Task: estimate the scalar-relativistic r2SCAN result for an isolated pair of neutral Sr and Tl atoms (lowest electronic state found, relative to the separate atoms) (remark: not checked against measurements; lacks spin-orbit coupling, which matters here).
Answer: energy relative to the separated atoms at R = 3 Å -0.511 eV